r2SCAN meta-GGA run on Co₃ScB [Pm3̄m, no. 221] finished: shear modulus = 97 GPa, modulus of elasticity = 244 GPa
r2SCAN meta-GGA run on Rh₂ZrMg [P6₃/mmc, no. 194] finished: shear modulus = 45 GPa, modulus of elasticity = 121 GPa
r2SCAN+rVV10 run on Bi₁₇IrMg₁₈CaNa₁₇ [P4mm, no. 99] finished: shear modulus = 16 GPa, modulus of elasticity = 40 GPa
r2SCAN meta-GGA run on Sr12Pd12Ag12Zn8Ga [Pm-3m] finished: shear modulus = 27 GPa, modulus of elasticity = 70 GPa
r2SCAN+rVV10 run on Mg₆Th₄SrK₂P₆N₄S [I4/mmm, no. 139] finished: shear modulus = 33 GPa, modulus of elasticity = 83 GPa
r2SCAN meta-GGA run on ZrHfMgLi₂N₄ [R3m, no. 160] finished: shear modulus = 129 GPa, modulus of elasticity = 307 GPa
r2SCAN+rVV10 run on KS9 [C2/c] finished: shear modulus = 5 GPa, modulus of elasticity = 14 GPa
r2SCAN meta-GGA run on Ni₁₃Zr₁₂Si₁₁ [Pm, no. 6] finished: shear modulus = 96 GPa, modulus of elasticity = 243 GPa
r2SCAN meta-GGA run on Nb₄LaS₈ [P6₃/mmc, no. 194] finished: shear modulus = 41 GPa, modulus of elasticity = 103 GPa
r2SCAN+rVV10 run on CaO₂ [Pa3̄, no. 205] finished: shear modulus = 14 GPa, modulus of elasticity = 40 GPa
r2SCAN meta-GGA run on VHfO₃ [R3̄, no. 148] finished: shear modulus = 69 GPa, modulus of elasticity = 183 GPa
r2SCAN meta-GGA run on D019 GaMn₃ finished: shear modulus = 61 GPa, modulus of elasticity = 148 GPa